When SrNi2Ga2 [No. 129] is calculated with DFT-r2SCAN, the ρλ along the worst axis is 28.2 ×10⁻¹⁶ Ω m².